Simulation summary

[r2SCAN on HSE06 geometries] sapphire (alumina), Ag interstitial defect, charge +2, spin 1/2, about Ci symmetry, nucleus: Ag with 6 O at 2.07 to 2.18 Å and 2 Al at 2.30 Å, part of the defect and with the most spin (remark: transition-metal guests' couplings missed their lab check; the orbital term is left out, and may be large): ¹⁰⁷Ag dipolar hyperfine coupling T (A∥ = a_iso + 2T) = 29.8 MHz